Computed values

We ran r²SCAN on an In atom (bonded to 5 O; to 6 O without the defect; 3.95 Å from the defect) at interstitial H (charge -1; as H on metal; nearest metals Zn at 1.6 Å, Zn at 2.0 Å, Ga at 2.5 Å, In at 3.2 Å and In at 3.2 Å) in amorphous In-Ga-Zn oxide (In:Ga:Zn = 4:2:3) (remark: such values missed their lab check, which had only other elements; a learned potential made the glass; usually not the lowest form at this charge) and found that its QCC C_Q for In-115 is -214 MHz and its quadrupolar asymmetry parameter η_Q is 0.28.
We ran r²SCAN on a CsCl-type RuAl bicrystal with Cl-for-Ru substitution at its Σ5 (210)[001] symmetric tilt boundary (0.84 solute atoms/nm²) and found that its minimum Cl-Ru internuclear distance is 2.32 Å, its minimum Cl-Al internuclear distance is 2.65 Å and its normal expansion relative to the clean grain boundary is -0.01 Å.
When Zn-Ti co-doped wurtzite GaN with 8.33% Zn and 8.33% Ti on the cation sites (fully relaxed, one Ga₄₀Zn₄Ti₄N₄₈ SQS, uniform switching through the layered hexagonal (P6_3/mmc) structure) is calculated with r²SCAN (remark: not checked against measurements), the barrier height for polarization switching is 380.9 meV per formula unit, the E_reversed − E_initial (dopants fixed in place) is 1.7 meV per formula unit and the switched charge density along c divided by two (P_s) is 131.2 μC/cm².
We ran optB88-vdW//rev-vdW-DF2 on the reaction Ru(tmm)(CO)3* + O* → Ru(CH2C(CH)CH2)(CO)3* + OH* on Ru(10-15) (tmm: trimethylenemethane) (remark: this method puts whole depositions too far uphill) and found that its reaction energy at infinite separation of the adsorbed species is -0.24 eV.
We ran r²SCAN on a free-standing 0.61 nm diameter [2-1-10] nanowire of TaN (P-6m2) (8 atoms per repeat, as Ta4N4) and found that its proportion of bulk bonds up to 2.67 Å long missing from the unrelaxed as-cut structure is 33 % and its fraction of undercoordinated atoms in the ideal bulk-cut structure is 88 %.
When a Si atom (bonded to 3 N at 1.73 to 2.10 Å and 1 Ga at 2.52 Å; 2.5 Å from the defect's centre; 1.7 Å into the amorphous Si3N4 from the interface at the Ga face (0001) of GaN) at a Ga dangling bond (backed by three N) (charge -1; 0.5 Å into the GaN from the interface at the Ga face (0001) of GaN) in a stack of Si₃N₄ on polar GaN surfaces is calculated with PBEsol ΔSCF on HSE06 geometries (remark: atoms' shifts narrowly missed their lab check; one small model of the interface; the defect has rebonded away from its first site; the frozen core made Si's shifts 12% too large in test molecules), the Si 2p chemical shift from the average binding energy in the bulk-like region of the amorphous Si₃N₄ in the absence of the defect is -0.82 eV, the Si 2p ΔBE (initial-state part, ref. mean BE inside a-Si₃N₄ without the defect) is -0.22 eV and the final-state contribution to the Si 2p core-level shift relative to the mean line inside defect-free amorphous Si₃N₄ is -0.60 eV.
We ran HSE06 + one-dimensional multiphonon theory on a Ga atom occupying a Si lattice site in alpha-quartz SiO₂ (P3₂21) (spin-polarized, total moment 2 μB at charge state +1 and 1 μB at charge state 0, not the lowest-energy structure but a metastable one at charge state 0) (remark: from an extrapolated curve; such values missed their lab check badly, and real capture can be far faster) and found that its hole-capture cross section of the 0 charge state at 300 K, direct multiphonon process is 3.1e-17 cm², its hole-capture cross section of the 0 charge state at 150 K, direct multiphonon process is 5.5e-18 cm², its hole-capture cross section of the 0 charge state at 450 K, direct multiphonon process is 8.5e-17 cm², its direct multiphonon hole capture coefficient at 300 K for the defect in charge state 0 is 1.8e-10 cm³/s and its thermal activation energy of σ_p near 300 K, hole capture by the defect in charge state 0 is 0.07 eV.
When the complex of an interstitial O atom and a substitutional P_Al defect in Al (Fm3̄m) (108-site supercell, pair separation 3.18 Å, 2 common host neighbors, O coordinated by 4 Al) is calculated with PBEsol on rescaled r2SCAN geometries (remark: not checked against measurements; takes r2SCAN's k-mesh correction, which is too large for this functional), the binding energy (positive for attraction) is 0.094 eV.
We ran r²SCAN on an In atom (bonded to 5 O; 3.34 Å from the defect) at an O vacancy (charge +2; the missing O was bonded to 1 In and 2 Ga; nearest metals In at 2.2 Å, Ga at 2.7 Å, Ga at 2.8 Å, In at 3.3 Å and Ga at 3.5 Å) in amorphous phase of In-Ga-Zn-O with 1:4:1 cation stoichiometry (remark: such values missed their lab check, which had only other elements; a learned potential made the glass) and found that its QCC C_Q for In-115 is -193 MHz and its quadrupolar asymmetry parameter η_Q is 0.84.
When a N atom occupying an O lattice site in A-type La₂O₃ (charge 0, spin 1/2, on the O site with 6 La at a mean 2.73 Å, about D3d symmetry, nucleus: La with 7 O at 2.36 to 2.74 Å, 4.78 Å from the atom with the most spin, mean of 6 alike) is calculated with DD-PBE0 on HSE06 geometries, the integrated spin magnetization in the atom's Voronoi volume is 0.000 electrons.
We ran r2SCAN+rVV10 on Si-doped monoclinic ZrO₂ (P21/c) with 12.5% of the cations substituted and the dopants clustered on neighboring sites (variable-cell relaxation to zero stress, Zr₂₈Si₄O₆₄ supercell) (remark: not checked against measurements; the monoclinic phase is strongly distorted) and found that its VRH bulk modulus is 173 GPa and its modulus of rigidity (Hill average) is 80 GPa.
When Hf substituting for Zr at the 180° domain wall on (110) in ferroelectric orthorhombic (Pca2_1) Hf₀.₅Zr₀.₅O₂ (with the tetragonal pattern reversed and the polar layers in register, cations ordered in planes that alternate along c, charge 0, defect at (0.5, 0, 0.5) of the non-polar parent's cell, one defect per 74 Å² of wall) is calculated with LDA on r2SCAN+rVV10 geometries (remark: not checked against measurements), the trapping energy of the defect at the domain wall, positive if attractive is 0.006 eV and the defect energy offset between the two domains, magnitude is 0.000 eV.
We ran r2SCAN+rVV10 on Al-doped antipolar orthorhombic Pbca ZrO₂ with 6.25% Al on the cation sites and 1.56% charge-compensating O vacancies on the O sites (ε_xx = ε_yy = +3% referred to the polar phase's (001) plane, this phase's own lowest-energy orientation, one SQS realization, Zr₃₀Al₂O₆₃) and found that its unit-cell volume per cation site is 34.40 Å^3 and its σ_∥ (mean in-plane stress, tensile positive) is 10.6 GPa.
When a C atom occupying an O lattice site in α-Al₂O₃ (charge 0, spin 1, about C2 symmetry, nucleus: Al with 5 O at 1.86 to 1.99 Å and 1 C at 1.94 Å, 1.94 Å from the atom with the most spin, mean of 2 alike) is calculated with r2SCAN on HSE06 geometries, the e²qQ/h of ²⁷Al is -10.5 MHz and the integrated spin magnetization in the atom's Voronoi volume is 0.026 electrons.
We ran rev-vdW-DF2 on Al(CH₃)₂Cl/θ-CuAl₂(001) (Al termination, CH₃ precoverage 6.8 nm⁻²) (slab cell with a surface area of 1.46 nm²) (remark: the surface itself rearranges) and found that its adsorbate net charge from Bader charge analysis is -0.01 e, its adsorption-induced work function shift Δφ is 0.25 eV and its highest harmonic vibrational frequency of the adsorbate is 3014 cm-1.
When the reaction Mo(N(CH3)2)* → Mo(CH3NCH2)* + H* on Mo(111) is calculated with r2SCAN+rVV10//rev-vdW-DF2 (remark: the same calculation in rev-vdW-DF2 missed its lab check; the barrier may be too low, as DFT didn't follow the whole path), the transition-state energy relative to the adsorbed reactant is 0.54 eV.
We ran RPBE//rev-vdW-DF2 on the (101̄2) surface plane of VSi₂ (P6₂22) (outer planes as cut: Si/Si2/Si/Si at depths of 0.0/0.4/0.9/1.2 Å) (remark: not checked against measurements) and found that its surface formation energy (at mid-range chemical potentials) is 1.93 J m⁻².
When a shorted capacitor of tetragonal (P4mm) KNbO3 (001) between VN(001) electrodes (17 cation planes thick, ending in NbO2, rock-salt VN strained to fit the film, abrupt single-domain model, planes counted from the interface that the polarization points away from) is calculated with r2SCAN+rVV10 (remark: not checked against measurements), the electronic density of states D(E_F) in cation layer 1 is 0.38 per eV per cation, the electronic density of states D(E_F) in cation layer 2 is 0.0067 per eV per cation, the electronic density of states D(E_F) in cation layer 3 is 0.39 per eV per cation, the electronic density of states D(E_F) in cation layer 4 is 0.0042 per eV per cation, the electronic density of states D(E_F) in cation layer 5 is 0.23 per eV per cation and the electronic density of states D(E_F) in cation layer 6 is 0.0029 per eV per cation.
We ran HSE on interstitial Cr in diamond cubic Si (Fd-3m) (with the pure elements as reservoirs) (remark: a lower state may be missing; a hybrid suits this metal reservoir poorly; not checked against measurements) and found that its defect formation energy at mid-gap is 1.45 eV, its equilibrium charge state for a mid-gap Fermi level is 1 e, its formation energy at the VBM for charge state +1 is 0.88 eV and its formation energy at the VBM for charge state 0 is 1.91 eV.
When the aqueous reaction with reactants HF and GeH(GeH₃)₂(SiH₃) and products GeF(GeH₃)₂(SiH₃) and H₂ (pure water as a continuum only, non-dissociated solutes at 1 mol/L) is calculated with PBE0-D3(BJ)/SMD//B3LYP-D4 (remark: checked against only a few measurements; the continuum hydrates HF too weakly), the ΔG at 25 °C is -12.4 kJ/mol.
We ran HSE06 on r2SCAN geometries on an H atom (of a hydroxyl; nearest O at 1.016 and 1.55 Å; its O has Zn at 1.94 Å (which has 4 O), In at 2.15 Å (5 O), In at 2.30 Å (5 O)) at interstitial H (charge +1; as a hydroxyl; nearest metals In at 2.5 Å, Ga at 2.5 Å, Zn at 2.5 Å, In at 2.5 Å and In at 3.0 Å) in InGaZnO₄ in the amorphous phase (remark: such values missed their lab check, which had only other elements; a learned potential made the glass) and found that its NQCC C_Q for ²H is 0.155 MHz and its quadrupolar asymmetry parameter η_Q is 0.12.
When an O atom (of a hydroxyl; neighbours Ga at 2.06 Å (which has 5 O), In at 2.25 Å (5 O); H at 0.980 Å; 0.98 Å from the defect) at interstitial H (charge -1; as a hydroxyl; nearest metals Ga at 2.5 Å, In at 2.6 Å, Ga at 2.8 Å, In at 3.2 Å and In at 3.3 Å) in amorphous indium gallium oxide with an atomic In:Ga ratio of 1:1 is calculated with HSE06 on r2SCAN geometries (remark: such values missed their lab check; a learned potential made the glass; metals trap two of the electrons, and in HSE06 such forms are almost never as stable as charge +1), the NQCC C_Q for ¹⁷O is -5.12 MHz and the quadrupolar asymmetry parameter η_Q is 0.67.
We ran r2SCAN+rVV10 on one Mg atom on free-standing monolayer InSe with one Se vacancy in the upper face (where it lands from above) (remark: this method missed its lab check) and found that its z coordinate relative to the sheet's mid-plane is 3.00 Å.
When a rearranged form of amorphous HfO2 with F, after adsorbing 5.0 HF per nm² (1.20 nm² cell) is calculated with HSE06//r2SCAN+rVV10 (remark: a rebuilt layer, which a real surface needn't reach; one patch of a glass that a learned potential made), the energy of the highest occupied electronic state in the slab's upper half, with the vacuum level at zero is -9.09 eV and the conduction band edge of the slab's upper half on the absolute (vacuum) scale is -2.73 eV.